DFT results

GAM predicts that CsRbS [P42/mmc] has a CBM effective mass of 0.34 m0. r2SCAN predicts that KIn₃As₂Te₂ [P-4m2, #115] has a CBM effective mass of 0.10 m0. PBEsol gives Hf₄Au₄In₃Ga [P-43m, #215] a CBM effective mass of 0.31 m0. mTASK gives Ga₃BP₄ [R3m, #160] a CBM effective mass of 0.23 m0. mBJ gives Y₂TiMoO₈ [I-4, #82] a CBM effective mass of 3.25 m0. HSE06 predicts that LiTaN₂ [I-42d, #122] has a CBM effective mass of 0.50 m0. SCAN predicts that RaAgSF [P4/nmm, #129] has a CBM effective mass of 0.30 m0. PBEsol gives KNaCdTe₂ [I-4m2, #119] a CBM effective mass of 0.14 m0. r2SCAN gives Cu2ZnHfS4 [I-42m] (remark: doubtful) a CBM effective mass of 0.68 m0. r2SCAN+D3(BJ)-ATM predicts that La₆BiAsO₁₂ [R-3, #148] has a CBM effective mass of 1.82 m0. rMGGAC gives Al₄P₃As [R3m, #160] a CBM effective mass of 0.33 m0. r2SCAN predicts that Au₂TiSe₃ [Imm2, #44] (remark: doubtful) has a CBM effective mass of 2.69 m0. PBEsol gives Al5PAs3Sb [Imm2] (remark: doubtful) a CBM effective mass of 0.35 m0. LDA gives Ga₃BN₂P₂ [P-4m2, #115] (remark: doubtful: the gap is so narrow that the bands may be inverted) a CBM effective mass of 0.17 m0. SCAN gives Mg4ZnO5 [Immm] a CBM effective mass of 0.36 m0. mTASK gives Sc5AlN6 [Cmmm] a CBM effective mass of 0.29 m0. rev-vdW-DF2 gives HfTi₂Fe₃Al₆ [Imm2, #44] (remark: doubtful) a CBM effective mass of 3.20 m0. LDA gives CsBaIrH₆ [F-43m, #216] (remark: doubtful) a CBM effective mass of 1.18 m0. GAM gives Na₄LiInO₄ [C2, #5] a CBM effective mass of 0.36 m0. r2SCAN+D3(BJ) gives Si₂STe₂Se [Cm, #8] a CBM effective mass of 0.54 m0. AM05 gives Cs2AgCl7 [I4/mmm] a CBM effective mass of 0.52 m0. r2SCAN gives Bi2OSe2 [Cmc21] a CBM effective mass of 0.32 m0. LDA predicts that InAl₂GaO₆ [Cm, #8] has a CBM effective mass of 0.30 m0. LDA gives Li2Nb2Se3Te [P3m1] a CBM effective mass of 0.48 m0.